Simulation summary

Q: What does r²SCAN+rVV10 with HSE06 band edges give for R-3m PtCoO2(0001) on I4/mmm SnF4(001) (remark: this method failed a lab check: a barrier's change between two metals on one substrate)?
A: The electron barrier is 0.444 eV and the hole barrier is 5.10 eV.

Q: What does r²SCAN+rVV10 with HSE06 band edges give for face-centered cubic platinum(100) on top of triclinic HZO(101) [baddeleyite (-101)] (remark: this method failed a lab check: a barrier's change between two metals on one substrate)?
A: The electron barrier is 2.71 eV and the hole barrier is 2.66 eV.

Q: What does r²SCAN with HSE06 band edges give for the thallium/silicon(100) metal-semiconductor junction?
A: The electron barrier is 0.662 eV and the hole barrier is 0.457 eV.

Task: estimate the r²SCAN+rVV10 with HSE06 band edges result for monolayer PtTe2 on RuAl(110) (remark: this method failed a lab check: a barrier's change between two contacts, against spectra).
Answer: electron barrier 0.985 eV and hole barrier -0.334 eV